Computed values

With r2SCAN, we obtain for cubic K1 Nb1 O6 Sr1 Tc1 (space group F-43m, cubic) a magnetic moment of 0.00 μB per atom.
With r2SCAN, we obtain for tetragonal K1 P1 Rh1 (space group P4/nmm, tetragonal) a magnetic moment of 0.00 μB per atom.